{"compound": "Br", "space_group": "P21/c", "method": "rVV10", "avg. 1NN shell distance (Br site) [Å]": 2.450}
{"compound": "Cs2OsO2Br4", "space_group": "C2/m, #12", "method": "r²SCAN", "avg. 1NN shell distance (Br site) [Å]": 2.566}